DFT results

crystal	case	theory	remark	migration energy of the substitutional fluorine–tungsten vacancy complex along [1̄11] [eV]	migration energy of the substitutional fluorine–tungsten vacancy complex along [11̄2] [eV]
fluorine interfacial diffusion at the coincidence-lattice interface of W(110) against N-terminated TiN(111)	14:13 heterointerface supercell, azimuthal angle 0.8°, misfit strain of 0.8% and -2.2% accommodated in TiN	r2SCAN	this method missed its lab check; an idealized interface	2.57	2.57